formula	space group	system	theory	calculated band gap [eV]
oxygen (O)	P42/mnm	under 3 GPa	mTASK	3.01
WAl3	Pm-3m	cell parameters taken from TiAl3	r²SCAN	0.00